## reaction CH3CH(CH3)OH* → CH3C(CH3)OH* + H* on Ru(0001) precovered with 1.3 COD per nm², 1.59 nm² cell, cod: 1,5-cyclooctadiene
rev-vdW-DF2 results
remark: this method missed its lab check on clean surfaces' barriers
activation barrier from the adsorbed reactant: 0.84 eV

## AlI2(ads) → AlI(ads) + I(ads) on Al-terminated NiAl(100)
r2SCAN+rVV10//rev-vdW-DF2 results
remark: the same calculation in rev-vdW-DF2 missed its lab check; an adsorbate has partly split
activation barrier from the adsorbed reactant: 0.07 eV

## formation of COOH* and H* from HCOOH* on the Mo(110) slab with Cp preadsorbed at a surface density of 2.3 nm⁻², 1.75 nm² cell
optB88-vdW//rev-vdW-DF2 results
remark: the same calculation in rev-vdW-DF2 missed its lab check on clean surfaces' barriers; the barrier may be too high, as the path starts above the reactants' lowest state
activation barrier from the adsorbed reactant: 0.43 eV

## loss of one H atom from adsorbed HCOOH to the Rh(211) surface, leaving HCOO* and H*, at a CO precoverage of 9.4 per nm², 1.07 nm² cell
optB88-vdW//rev-vdW-DF2 results
remark: the same calculation in rev-vdW-DF2 missed its lab check on clean surfaces' barriers
activation barrier from the adsorbed reactant: 1.15 eV
reverse activation barrier from the separately adsorbed products: 0.81 eV
energy of the transition state relative to the gas-phase reactant: 0.36 eV
energy of the transition state less that on the clean surface, both relative to the gas: 1.01 eV

## SiH3CH3* → CH3* + SiH3* over NiSi(111) terminated by Ni and Si, PF3 precoverage 2.6 nm⁻², 1.16 nm² cell
rev-vdW-DF2 results
remark: this method missed its lab check on clean surfaces' barriers
activation barrier from the adsorbed reactant: 1.50 eV
reverse activation barrier from the separately adsorbed products: 2.79 eV
energy of the transition state relative to the gas-phase reactant: 1.11 eV

## loss of one N atom from adsorbed N2O to the Ir(111) surface, leaving NO* and N*, at a PF3 precoverage of 2.9 per nm², 1.03 nm² cell
r2SCAN+rVV10//rev-vdW-DF2 results
remark: the same calculation in rev-vdW-DF2 missed its lab check on clean surfaces' barriers; the barrier may be too high, as the path starts above the reactants' lowest state; the saddle has no imaginary mode on a rigid slab; an earlier saddle may be higher
activation barrier from the adsorbed reactant: 0.53 eV
reverse activation barrier from the separately adsorbed products: 1.74 eV
energy of the transition state relative to the gas-phase reactant: -0.28 eV
energy of the transition state less that on the clean surface, both relative to the gas: 0.08 eV

## bond scission of adsorbed CH3NH that gives CH2NH* and H* on platinum (111)
optB88-vdW//rev-vdW-DF2 results
remark: the same calculation in rev-vdW-DF2 missed its lab check
activation barrier from the adsorbed reactant: 0.64 eV

## reaction Pt(CH3)3(Cp)* → Pt(CH2)(CH3)2(Cp)* + H* on Si-terminated PtSi(011) (axes b < a < c) precovered with 5.7 Cl per nm², 1.58 nm² cell
r2SCAN+rVV10//rev-vdW-DF2 results
remark: the same calculation in rev-vdW-DF2 missed its lab check on clean surfaces' barriers; the surface itself rearranges; the layer rearranges into a higher form than its reference, and a lower one may exist
activation barrier from the adsorbed reactant: 2.89 eV
energy of the transition state relative to the gas-phase reactant: 2.41 eV

## reaction Hf(NH2)CpCl* → HfCp(NH)Cl* + H* on Hf/N-terminated HfN(100)
optB88-vdW//rev-vdW-DF2 results
remark: the same calculation in rev-vdW-DF2 missed its lab check; the barrier may be too low, as DFT didn't follow the whole path
activation barrier from the adsorbed reactant: 0.97 eV

## Al(acac)Cl* → AlCl* + acac* on the Al/Ru-terminated RuAl(110) surface, acac: acetylacetonate
optB88-vdW//rev-vdW-DF2 results
remark: the same calculation in rev-vdW-DF2 missed its lab check; DFT didn't follow the whole path
activation barrier from the adsorbed reactant: 0.69 eV

## CH3CH(CH3)N* → CH3C(CH3)N* + H* step on a η2-CuAl(001) slab with Al/Cu termination, Miller indices referred to axes b < c < a
optB88-vdW//rev-vdW-DF2 results
remark: the same calculation in rev-vdW-DF2 missed its lab check
activation barrier from the adsorbed reactant: 0.06 eV

## the reaction CH3CH(CH2)N* → CH3CH(CH)N* + H* on Co/Si-terminated CoSi2(110)
optB88-vdW//rev-vdW-DF2 results
remark: the same calculation in rev-vdW-DF2 missed its lab check
activation barrier from the adsorbed reactant: 0.46 eV